r2SCAN+rVV10 gives Ge(100)-(2×1), with one Cl on each dimer atom, after adsorbing 18.8 O per nm² (1.28 nm² cell) (remark: a rebuilt layer, which a real surface needn't reach; from a provisional projection) a mean ICOHP of the intact back bonds to Ge before the modification (surface Ge bonded to 2 O of the added atoms) of -5.14 eV and a mean ICOHP of the intact back bonds to Ge after the modification (surface Ge bonded to 2 O of the added atoms) of -5.38 eV.
r2SCAN+rVV10 gives GeO<sub>2</sub>(110) (rutile, initially clean) + 2.8 HBr(ads) per nm² (1.07 nm² surface cell) (remark: from a provisional projection; sensitive to the slab's thickness) a mean ICOHP of the intact back bonds to Ge before the modification (surface O bonded to 1 H of the added atoms) of -7.64 eV and a mean ICOHP of the intact back bonds to Ge after the modification (surface O bonded to 1 H of the added atoms) of -5.34 eV.